DFT results

| Compound | Symmetry | System | Functional | Energy of cleavage [J/m2] |
|---|---|---|---|---|
| ordered Hf0.25Zr0.5Ti0.25S2 | Pm, No. 6 | 2D slab, 1-layer slab | HSE06+D3 | 0.25 |
| Bi2Sb4SeTe8 | Cm, No. 8 | 2D slab, 2L | r2SCAN+D3(BJ) | 0.31 |